Crystal & Space group & System & Functional & Remark & Defect–dislocation binding energy at E$_{F}$ = E$_{V}$ + 0.07 eV, positive for attraction [eV] & Defect–dislocation binding energy at E$_{F}$ = E$_{V}$ + 0.59 eV, positive for attraction [eV] \\
\hline
elemental silicon & Fd$\bar{3}$m, No. 227 & interstitial B at the 90° Shockley partial, Burgers vector 1/6⟨112⟩, line along ⟨110⟩, glide plane (111), core structure: glide set, with the double-period reconstruction, one defect per 15.4 Å of line & r²SCAN & this method missed its lab check; the core shifts or is rebuilt, so it depends on the defects' spacing & 1.69 & 2.28 \\